Simulation summary

1. PdCu5 intermetallic (Amm2, orthorhombic): r2SCAN density of states at the Fermi energy 0.31 per eV per atom
2. cerium palladium silicide (Ce3Pd4Si4) (Immm, orthorhombic): r2SCAN density of states at the Fermi energy 0.90 per eV per atom
3. SrScPt2Al (I-4m2): r2SCAN density of states at the Fermi energy 0.58 per eV per atom
4. Sr2Bi2Ti2OF2 (I4/mmm): r2SCAN density of states at the Fermi energy 0.059 per eV per atom
5. tantalum niobium telluride (Ta2NbTe6) (C2/m, monoclinic): r2SCAN+rVV10 density of states at the Fermi energy 0.40 per eV per atom
6. Au2RhIn intermetallic (P4/mmm, tetragonal): r2SCAN density of states at the Fermi energy 0.22 per eV per atom
7. hafnium telluride (Hf3Te4) (C2/m, monoclinic): r2SCAN+rVV10 density of states at the Fermi energy 0.41 per eV per atom
8. Ba2IrN (I-42d): r2SCAN+rVV10 density of states at the Fermi energy 0.57 per eV per atom
9. silver indium selenide (Ag2InSe3) (Cc, monoclinic): r2SCAN+rVV10 density of states at the Fermi energy 0.52 per eV per atom
10. strontium rhenium oxide (Sr3ReO6) (P2_1/c, monoclinic): r2SCAN density of states at the Fermi energy 0.091 per eV per atom
11. thulium rhodium boride (TmRh4B4) (P4_2/nmc, tetragonal): r2SCAN density of states at the Fermi energy 0.45 per eV per atom
12. tantalum iron silicide (TaFeSi) (Pnma, orthorhombic): r2SCAN density of states at the Fermi energy 0.57 per eV per atom
13. Y3RuCu (Pmmn): r2SCAN density of states at the Fermi energy 0.89 per eV per atom
14. Ca2FeCoB2 (P-4m2): r2SCAN+rVV10 density of states at the Fermi energy 0.56 per eV per atom
15. Gd4CoCd intermetallic (F-43m, cubic): r2SCAN density of states at the Fermi energy 0.66 per eV per atom
16. Sc4Co2Ru intermetallic (R-3m, rhombohedral): r2SCAN density of states at the Fermi energy 0.78 per eV per atom
17. Pd15Cu4Ag (P4/mmm): r2SCAN density of states at the Fermi energy 1.06 per eV per atom
18. Pt6AuZn intermetallic (P4/mmm, tetragonal): r2SCAN density of states at the Fermi energy 0.83 per eV per atom
19. Sr2Pt4Si3Sb (P-4m2, tetragonal): r2SCAN density of states at the Fermi energy 0.40 per eV per atom
20. Mn4CoRu (Cmmm): r2SCAN density of states at the Fermi energy 0.52 per eV per atom
21. Mg8Pd2Pt intermetallic (C2/m, monoclinic): r2SCAN density of states at the Fermi energy 0.32 per eV per atom
22. barium ruthenium boride (Ba2Ru3B5) (C2, monoclinic): r2SCAN density of states at the Fermi energy 0.32 per eV per atom
23. Mg2CoSn2 intermetallic (P2_1/m, monoclinic): r2SCAN density of states at the Fermi energy 0.43 per eV per atom
24. Sc6CuSn2 intermetallic (P-62m, hexagonal): r2SCAN density of states at the Fermi energy 0.63 per eV per atom